Computed values

ZrTcO4 [I41md]
functional: HSE06
computed band gap: 2.3 eV

V3Si4O10F2 [C2/m]
functional: HSE06
computed band gap: 3.6 eV